Computed values

RPBE//rev-vdW-DF2 gives Mo((CH$_{3}$)$_{3}$CN)/Mo(321) (remark: the same calculation in rev-vdW-DF2 missed its lab check) a formation energy ΔE$_{f}$ with respect to solid molybdenum and gaseous CH$_{4}$, NH$_{3}$ and H$_{2}$ of 2.87 eV.
PBEsol on r²SCAN geometries gives an extra aluminum atom in H-free silicon oxycarbide glass containing 9% C (charge +1, Fermi level at mid-gap, mean over cells' lowest sites) (remark: not checked against measurements; the glass is a bond-switching model; the glass settled further in some cells) a solution energy relative to bulk Al of 0.59 eV and a formation energy with μ_Al set to the energy of an isolated Al atom of -3.22 eV.
ωB97M-V//r²SCAN+rVV10 gives the reaction MoF5* + H2 → MoHF4* + HF on AlN(0001) surface (3/4 ML NH$_{2}$ + 1/4 ML NH$_{3}$ atop Al) bearing N-MoF$_{5}$* formed from N-H* and MoF$_{6}$ with release of HF (1.00 nm² cell) (remark: not checked against measurements; the polar slab has an unscreened field; the precursor's own reaction is doubtful; the reference surface relaxed to a lower form) a ΔE$_{rxn}$ (separated reactants → separated products) of 0.76 eV.
CCSD(T)//ωB97X-D3(BJ) predicts that electron-impact ion-pair formation from gas-phase MoOCl$_{3}$ giving MoCl$_{3}$⁺ and O⁻ (remark: not checked against measurements; some of this molecule's thresholds have a large triples correction) has a thermochemical threshold at 0 K of 13.73 eV.
r²SCAN predicts that tantalum mononitride (P-6m2) (WC-type structure, under a constant hydrostatic tension of 2 GPa, in tension along [0001], other stresses relaxed, stress and strain counted from the hydrostatic state) (remark: past the first instability in r2SCAN) has a transverse strain ε$_{⊥}$ orthogonal to [2-1-10] and the load under an applied tensile strain of 32.5% of -1.7 %, a transverse strain ε$_{⊥}$ orthogonal to [2-1-10] and the load under an applied tensile strain of 35% of -1.7 % and a transverse strain ε$_{⊥}$ orthogonal to [2-1-10] and the load under an applied tensile strain of 37.5% of -1.8 %.
transition-state theory on optB88-vdW//r²SCAN+rVV10 gives the reaction AlMe3 → C3H8Al* + H* (by C-H scission; AlMe3 = trimethylaluminium) at a full inhibitor layer of butanethiol (bound by BuSH → C4H9* + S* + ½ H2; 2.7 per nm²) on pristine W(110) (1.48 nm² cell, gas at 10 Pa) (remark: not checked against measurements; its electronic state is in doubt; the inhibitors move aside, over an unknown barrier; with estimated vibrations) a log10 of the site-normalised net rate (s⁻¹) at 150 °C, parallel reactions not considered of -5.7, a log10 of the site-normalised net rate (s⁻¹) at 250 °C, parallel reactions not considered of -5.0 and a log10 of the site-normalised net rate (s⁻¹) at 350 °C, parallel reactions not considered of -4.5.
r²SCAN molecular dynamics predicts that one impact of a neutral 5 eV F atom on rearranged form of amorphous SiO2 with F (incident along the normal, aimed at a point 0.1 Å from the highest Si atom, on a line that passes 0.89 Å from F 0.8 Å above the top and 0.10 Å from Si 0.4 Å below the top, slab at 0 K, depths below the host's highest atom, negative above it) (remark: one trajectory, not a mean; a learned potential made the glass) has a substrate kinetic energy E$_{k}$ at 1.3 fs of 0.00 eV, a substrate kinetic energy E$_{k}$ at 10.1 fs of 0.00 eV, a substrate kinetic energy E$_{k}$ at 19 fs of 0.04 eV, a substrate kinetic energy E$_{k}$ at 24.8 fs of 0.64 eV, a substrate kinetic energy E$_{k}$ at 32.3 fs of 2.46 eV and a substrate kinetic energy E$_{k}$ at 47 fs of 2.39 eV.
DD-RSH-CAM gives Cl$_{\mathrm{i}}$ in B-tantala (remark: a lower state may be missing; this method missed its lab check) an ε(+1/-1) − E$_{v}$ of 3.40 eV and an E$_{c}$ − ε(+1/-1) of 2.25 eV.